Simulation summary

[r²SCAN ΔSCF] low-density non-crystalline InGaZnO4 (mass density 5.24 g/cm³), O atom (neighbours Ga at 1.79 Å (which has 4 O), Zn at 2.08 Å (4 O), In at 2.21 Å (6 O), In at 2.28 Å (5 O); 2.61 Å from the defect) at interstitial H (charge -1; as H on metal; nearest metals In at 1.8 Å, Zn at 2.0 Å, Zn at 2.4 Å, Zn at 2.5 Å and In at 3.2 Å) (remark: not checked against measurements; a learned potential made the glass; usually not the lowest form at this charge; without the cell's charged background, about 0.2 eV higher per unit of positive charge): O 1s XPS binding energy shift vs. the mean over O atoms in the defect-free film = -0.20 eV
[PBEsol ΔSCF on r²SCAN+rVV10 geometries] α-cristobalite SiO2(101) with 4.9 Q³ silanols/nm², O atom (in C2H6AlO3; bonded to 2 O) of the adsorbed product of the step O-AlMe2* + O3 → O-AlMe(CH2-OOOH)* (earlier: AlMe3 monomer binds at O-H and loses Me as CH4), coverage 0.61 × 10¹⁴ cm⁻² (remark: not checked against measurements; the product may have lower forms; less sure, as electrons probably drifted into a level that the hole pulls down): core-level O 1s binding-energy shift (relative to O bonded to 2 O in gaseous O3) = -6.83 eV